We ran PBEsol (partly with r²SCAN force constants) + T-matrix and Boltzmann transport on gallium substituting for carbon in 4H-SiC [P63mc] (4H polytype, C(h) site, q = -1, no phonon-carrier scattering, defect concentration 1×10²⁰ cm⁻³, directionally averaged) (remark: the same calculation in r2SCAN missed its lab check on dopants that give free carriers; the defect's scattering is probably a little low) and found that its lattice contribution to the thermal conductivity at 200 K is 260 W/mK, its lattice contribution to the thermal conductivity at 400 K is 119 W/mK and its lattice contribution to the thermal conductivity at 600 K is 82.3 W/mK.
We ran r2SCAN meta-GGA on the hcp Ru(0001) / B32 LiAl(110) junction (listed from the bottom up, matched at 14:3 surface cells, strained by up to 2.2%, each crystal's close-packed rows turned from the last one's by 4°) (remark: an idealized interface; a lower structure may exist) and found that its interface interlayer spacing, Ru below, LiAl above is 2.14 Å, its closest Ru–Li contact across the lower Ru/upper LiAl interface is 2.61 Å and its closest Ru–Al contact across the lower Ru/upper LiAl interface is 2.52 Å.
We ran one-shot HSE06 on r²SCAN+rVV10 orbitals and geometries on an m-ZrO2 (011) slab in vacuum (P21/c, 8 cation layers) (with 3 adsorbed NH3 per face in a 38 Å² surface unit cell) (remark: not checked against measurements; sensitive to the arrangement of H; the k-mesh can miss a band edge) and found that its bulk-referenced electron affinity (average of the two surfaces) is -0.15 eV.
We ran r²SCAN-D4//ωB97X-D3(BJ) on the gas-phase dissociative ionization e⁻ + Nb(NtBu)(NEt2) → Nb(NtBu) + NEt2⁺ (rearranged) + 2 e⁻ (remark: not checked against measurements; a ground state's spin is unsure) and found that its 0 K thermochemical limit for the reaction is 8.42 eV.
When MoH2 on the Si-terminated (110) surface of Mo3Si is calculated with rev-vdW-DF2, the net Bader charge of the adsorbate is -0.41 e, the work-function difference between the surface with and without the adsorbate, one adsorbate per 1.35 nm² is -0.08 eV and the top harmonic vibrational frequency of the adsorbed species is 1426 1/cm.
When an N atom (in C6H18HfN3; bonded to 2 C and Hf; one of 3 alike) of the adsorbed product of the step N-H* + Hf(NMe2)4 → N-Hf(NMe2)3* + HNMe2 on β-Si3N4(10-10) with 4.5 NH2 and 4.5 NH per nm² (coverage 0.76 per nm²) is calculated with PBEsol ΔSCF on r²SCAN+rVV10 geometries (remark: its lab check passed, but had no case like this; the product may have lower forms), the N 1s XPS binding energy referred to the vacuum level of the surface before adsorption and calibrated to a single measured peak is 401.69 eV and the N 1s binding energy shift relative to the substrate peak is 0.22 eV.
We ran r2SCAN meta-GGA on Cl on Ir's site in IrAl [Pm-3m] and found that its defect relaxation volume (216-site supercell) is 7.4 Å3, its shortest defect–Al distance is 2.38 Å, its distance of the Cl defect atom from the centre of its site is 0.65 Å and its Bader charge of the Cl defect atom is -1.11 e.
We ran B2GP-PLYP-D3(BJ)//ωB97X-D3(BJ) on the gas-phase dissociative electron attachment e⁻ + GaMe(NMe3) → Ga(NMe3) + CH3⁻ (remark: not checked against measurements) and found that its 0 K thermochemical limit for the reaction is 2.63 eV.
We ran r²SCAN+rVV10 on the reaction O-[C3H7Cl2Si]* + MoCl5 → O-MoCl4* + [C3H7Cl2Si]Cl at a full inhibitor layer of trichloro(propyl)silane (bound by Si(nPr)Cl3 + H* → SiC3H7Cl2* + HCl; 2.7 per nm²), less one molecule per cell, on non-crystalline Al2O3 with 7.2 surface OH groups per square nanometer (1.11 nm² surface unit cell) (remark: an unconfirmed saddle; one patch of a glass that a learned potential made; the slab has a lower form) and found that its reacting Si-Cl distance at the transition state is 2.12 Å, its reacting Mo-O distance at the transition state is 1.89 Å, its reacting Si-O distance at the transition state is 2.15 Å and its reacting Mo-Cl distance at the transition state is 2.60 Å.
We ran r²SCAN+rVV10 on a Cl atom (in ClMoO2; bonded to Mo) of reacted MoO2Cl2 (split into ClMoO2 (on F, O and Zn) and Cl (on Zn)) on fluorinated wurtzite ZnO(10-10), with 11.9 F per nm² (adsorbate coverage of 0.75 per nm²) (remark: the surface is metastable, as it has a lower form; other products may be lower) and found that its bond distance R(Cl–Mo) is 2.28 Å and its height above the topmost non-hydrogen atom of the adsorbate-free surface is 0.9 Å.
When the etch step (*O)3SiF + CH3F(g) → (*O)2SiF2 + *OCH3 (CH3F breaking the Si-O back bond) on noncrystalline SiO2 surface with 4.1 OH per 100 Å² (Si site with initial bond lengths Si-F 1.58 Å and Si-O 1.60, 1.61, 1.63 Å, breaking the 1.63 Å bond, 1.45 nm² cell) is calculated with HSE06-D3(BJ)//r²SCAN+rVV10 with a ωB97M-V cluster correction (remark: r2SCAN+rVV10 missed its lab check on barriers; one patch of a glass that a learned potential made; one site of one small amorphous model; the reference surface relaxed to a lower form; the surface is metastable, as it has a lower form), the activation energy from the adsorbed state is 2.66 eV, the ETS (relative to separated reactants) is 2.29 eV, the Ea (reverse) is 3.72 eV and the overall barrier height (largest energy of any state relative to any preceding state) is 2.66 eV.
We ran r²SCAN+rVV10 on Ruddlesden-Popper Ca3Zr2O7 ((001) film at 0% biaxial strain, space group Cmc21) (remark: not checked against measurements) and found that its mean Ca–X distance (X = bonded atom) is 2.382 Å, its shortest Ca bond length is 2.248 Å, its Ca-site ECoN is 5.5, its maximum displacement d_max of Ca from its ideal site is 0.40 Å, its mean Zr–X distance (X = bonded atom) is 2.099 Å and its shortest Zr bond length is 2.071 Å.